Calculated properties

Compound, Symmetry, System, Method, Remark, Result
ZnMoSe4, P2/c, -, PET-MAD-S 1.6 (machine-learned potential), -, lowest zone-centre optic mode frequency (negative when imaginary) 40.33 1/cm
Na6K3As2P, "Immm, #71", -1.5% biaxial strain in the (010) plane, DFT (r2SCAN), -, lowest zone-centre optic mode frequency (negative when imaginary) 63.98 1/cm
In2ZnLa3, "P4/mmm, #123", +0.75% biaxial strain in the (001) plane, DFT (PBEsol), without LO-TO splitting, top zone-centre optical mode 117 1/cm
TaLaN2S, "P4mm, #99", -, vdW-DF-cx, -, atomic volume 17.6 A^3/atom
K4SiGeSb4, I222, -, DFT (PBEsol), -, harmonic average of the effective mass of holes over crystal directions 0.559 mₑ; G_H 6.06 GPa; Hill Young's modulus E_H 16.31 GPa; ν_VRH 0.346; longitudinal sound velocity v_l (polycrystalline) 2.726 km/s
AlCdCuS3, "Cm, #8", -, hybrid DFT (HSE06), -, shortest Cd–X distance (X in the first shell) 2.506 Å; maximum first-shell Cd–neighbour separation r_max 2.587 Å
PdAu2AgIn, P3m1, -, hybrid DFT (HSE06), -, formation energy -0.18 eV per atom
Pd2ScSb, "I4/mmm, #139", -, PET-MAD-S 1.6 (machine-learned potential), -, atomic volume 17.7 A^3/atom
Ta2TiSi6, "C222, #21", -, DFT (PBEsol), -, "near-Fermi-level density of states (DOS, window half-width ≈ 0.2 eV) 0.240 states/eV per atom; G_H 145.9 GPa; Hill Young's modulus E_H 346.1 GPa; ν_VRH 0.186; longitudinal sound velocity v_l (polycrystalline) 7.076 km/s; transverse wave speed c_T in a polycrystalline solid 4.397 km/s"
NbAsP, C2/m, +1.2% shear strain between [001] and [010], DFT (PBEsol), -, lowest zone-centre optic mode frequency (negative when imaginary) 141.0 1/cm
Zr2RuIn, P4/mmm, on the lattice of Zr2FeIn, AM05, doubtful: it relaxed to a cell whose proportions differ from the given one's by over 8%, "near-Fermi-level density of states (DOS, window half-width ≈ 0.2 eV) 0.846 states/eV per atom; mean Fermi velocity ⟨v_F⟩ 2.681 10⁵ m/s"
AlCsC2S3O3, "P1, #1", -, DFT (PBEsol), -, m_e* 1.99 mₑ